Calculated properties

cubic SiC<sub>2</sub>N<sub>4</sub> (110)/tetragonal zinc germanium phosphide (110) was studied in r²SCAN+rVV10, where its work of separation equals 0.39 J/m², its shortest distance across equals 1.90 Å and its interface dipole equals -0.38 eV.

tetragonal TaRu (101)/monoclinic hafnium trisulfide (001) was studied in r²SCAN+rVV10 (remark: this method failed a lab check: work of separation), where its work of separation equals 2.42 J/m².